Calculated properties

1. MgCdZnO3 (C2/m): GGA-PBEsol energy of mixing from Mg2ZnO3 and Cd2ZnO3 in the C2/m structure 43.74 meV/atom